Relaxed structures from a DFT study of atomic Cl adsorbed on Ni/Si-terminated NiSi(111) precovered with 7.8 Ni per nm²

They can include metastable forms and reference structures, such as a clean host or a free molecule. Learned potentials proposed many of the starting structures, and made any amorphous part.

A slab (ClNi51Si48), relaxed in rev-vdW-DF2 with the first 51 atoms held:
100
Lattice="12.2077 0 0 -3.6401 9.4845 0 0 0 25" pbc="T T F"
Si 10.925 0.632 6
Si 5.643 3.794 6
Si 0.36 6.955 6
Ni 10.224 2.833 6.214
Ni 4.942 5.995 6.214
Ni -0.341 9.156 6.214
Si 5.426 0.475 6.349
Si 0.144 3.637 6.349
Si 7.069 6.798 6.349
Si 1.746 1.488 6.425
Si 8.671 4.65 6.425
Si 3.389 7.811 6.425
Ni 3.874 2.291 6.56
Ni -1.409 5.453 6.56
Ni 5.516 8.614 6.56
Si 8.455 1.331 6.774
Si 3.172 4.492 6.774
Si -2.11 7.654 6.774
Ni 6.365 2.25 7.511
Ni 1.083 5.412 7.511
Ni 8.008 8.573 7.511
Ni -0.119 1.743 7.78
Ni 6.806 4.905 7.78
Ni 1.523 8.066 7.78
Si 9.998 2.662 8.517
Si 4.716 5.824 8.517
Si -0.567 8.985 8.517
Ni 2.372 1.702 8.731
Ni 9.297 4.863 8.731
Ni 4.015 8.025 8.731
Si 6.102 0.357 8.942
Si 4.499 2.505 8.866
Si 0.82 3.518 8.942
Si -0.783 5.667 8.866
Si 7.745 6.68 8.942
Si 6.142 8.828 8.866
Ni 8.229 1.16 9.077
Ni 2.947 4.321 9.077
Ni -2.336 7.483 9.077
Si 0.603 0.2 9.291
Si 7.528 3.361 9.291
Si 2.246 6.522 9.291
Ni 10.721 1.119 10.028
Ni 5.438 4.28 10.028
Ni 0.156 7.441 10.028
Ni 4.236 0.612 10.296
Ni -1.046 3.773 10.296
Ni 5.879 6.934 10.296
Si 2.147 1.531 11.033
Si 9.072 4.692 11.033
Si 3.789 7.854 11.033
Ni 6.73 0.575 11.234
Ni 1.451 3.735 11.224
Ni 8.37 6.899 11.248
Si 5.215 2.389 11.419
Si 3.583 4.532 11.441
Si -0.07 5.545 11.431
Si -1.705 7.697 11.43
Si 6.86 8.709 11.419
Si 8.871 1.364 11.453
Ni 0.411 0.052 11.627
Ni 7.342 3.198 11.621
Ni 2.046 6.366 11.629
Si -0.354 2.236 11.786
Si 6.567 5.395 11.796
Si 1.287 8.557 11.793
Ni 9.759 3.14 12.598
Ni 4.471 6.302 12.589
Ni -0.799 9.464 12.583
Ni 3.361 2.562 12.721
Ni -1.941 5.717 12.736
Ni 5.011 8.872 12.723
Si 6.445 0.29 13.508
Si 1.168 3.466 13.503
Si 8.135 6.582 13.542
Ni 5.808 2.506 13.669
Ni 0.479 5.684 13.7
Ni 7.471 8.787 13.659
Ni -0.502 1.891 13.985
Ni 6.39 5.078 13.992
Si -1.015 7.418 13.983
Ni 1.118 8.249 14.003
Si 0.959 0.128 14.11
Si 9.615 0.972 14.069
Si 7.879 3.357 14.086
Si 4.305 4.174 14.055
Si 2.569 6.493 14.088
Si 4.179 1.063 14.408
Si -1.107 4.177 14.365
Si 5.832 7.35 14.395
Ni 2.103 1.952 14.814
Ni 3.764 8.277 14.817
Ni 9.06 5.122 14.953
Ni 7.664 1.299 15.078
Ni 2.368 4.462 15.097
Ni -2.907 7.627 15.22
Ni 9.662 2.77 15.33
Ni 4.355 5.964 15.352
Ni -0.883 9.139 15.386
Cl 9.263 6.179 16.92

A slab (ClNi51Si48), relaxed in rev-vdW-DF2 with the first 51 atoms held:
100
Lattice="12.2077 0 0 -3.6401 9.4845 0 0 0 25" pbc="T T F"
Si 10.925 0.632 6
Si 5.643 3.794 6
Si 0.36 6.955 6
Ni 10.224 2.833 6.214
Ni 4.942 5.995 6.214
Ni -0.341 9.156 6.214
Si 5.426 0.475 6.349
Si 0.144 3.637 6.349
Si 7.069 6.798 6.349
Si 1.746 1.488 6.425
Si 8.671 4.65 6.425
Si 3.389 7.811 6.425
Ni 3.874 2.291 6.56
Ni -1.409 5.453 6.56
Ni 5.516 8.614 6.56
Si 8.455 1.331 6.774
Si 3.172 4.492 6.774
Si -2.11 7.654 6.774
Ni 6.365 2.25 7.511
Ni 1.083 5.412 7.511
Ni 8.008 8.573 7.511
Ni -0.119 1.743 7.78
Ni 6.806 4.905 7.78
Ni 1.523 8.066 7.78
Si 9.998 2.662 8.517
Si 4.716 5.824 8.517
Si -0.567 8.985 8.517
Ni 2.372 1.702 8.731
Ni 9.297 4.863 8.731
Ni 4.015 8.025 8.731
Si 6.102 0.357 8.942
Si 4.499 2.505 8.866
Si 0.82 3.518 8.942
Si -0.783 5.667 8.866
Si 7.745 6.68 8.942
Si 6.142 8.828 8.866
Ni 8.229 1.16 9.077
Ni 2.947 4.321 9.077
Ni -2.336 7.483 9.077
Si 0.603 0.2 9.291
Si 7.528 3.361 9.291
Si 2.246 6.522 9.291
Ni 10.721 1.119 10.028
Ni 5.438 4.28 10.028
Ni 0.156 7.441 10.028
Ni 4.236 0.612 10.296
Ni -1.046 3.773 10.296
Ni 5.879 6.934 10.296
Si 2.147 1.531 11.033
Si 9.072 4.692 11.033
Si 3.789 7.854 11.033
Ni 6.731 0.571 11.229
Ni 1.438 3.736 11.246
Ni 8.372 6.902 11.232
Si 8.863 1.374 11.434
Si 5.213 2.38 11.439
Si 3.573 4.534 11.416
Si -0.073 5.546 11.422
Si -1.7 7.693 11.436
Si 6.854 8.713 11.422
Ni 0.41 0.047 11.627
Ni 7.33 3.206 11.628
Ni 2.048 6.367 11.606
Si -0.357 2.24 11.804
Si 6.576 5.399 11.789
Si 1.286 8.557 11.793
Ni 9.756 3.141 12.59
Ni 4.468 6.306 12.613
Ni -0.805 9.457 12.588
Ni 3.348 2.56 12.733
Ni -1.925 5.726 12.73
Ni 5 8.892 12.726
Si 6.429 0.328 13.509
Si 1.196 3.474 13.55
Si 8.076 6.619 13.51
Ni 5.763 2.537 13.708
Ni 0.522 5.669 13.669
Ni 7.435 8.832 13.678
Si 4.27 4.268 13.928
Si 9.596 1.048 14.023
Ni -0.512 1.935 14.014
Ni 6.391 5.099 13.997
Si 2.582 6.501 14.039
Si -0.967 7.357 14.035
Ni 1.124 8.256 14.006
Si 0.943 0.176 14.088
Si 7.847 3.341 14.093
Si 4.159 1.053 14.414
Si -1.114 4.212 14.395
Si 5.81 7.384 14.419
Ni 9.031 5.121 14.825
Ni 3.741 8.28 14.797
Ni 2.101 1.944 14.851
Ni 7.665 1.3 15.088
Ni -2.904 7.621 15.083
Ni 2.383 4.493 15.177
Ni 9.637 2.813 15.361
Ni 4.367 5.968 15.445
Ni -0.921 9.113 15.373
Cl 3.371 4.904 17.132
